Computed values

ordered Mg₀.₅Zn₀.₅S₀.₅Se₀.₅ [P3m1, no. 156]
functional: GGA-PBEsol
εs: 8.4

PbFCl-type CaFI
functional: GGA-PBEsol
εs: 8.5

KSrCO₃F [P6̄m2, no. 187], +3% strain applied along the [0001] axis
functional: PBE+D3(BJ)-ATM
εs: 10.4

HCdSCl [P6₃mc, no. 186]
functional: GGA-PBE
εs: 11.5

rock-salt RbBr
functional: GGA-PBEsol
εs: 5.3
experimental value: static permittivity 4.83 (300 K)

ordered AlP₀.₆As₀.₄ [I4̄m2, no. 119], ε_biax = -2.25% in the (110) plane
functional: r²SCAN
εs: 9.7

CuAu-ordered GaP₀.₅As₀.₅, +1% biaxial strain in (001), no Poisson relaxation
functional: GGA-PBE
remark: doubtful
εs: 16.2

YScInN3 [P3m1]
functional: GGA-PBE
εs: 50.9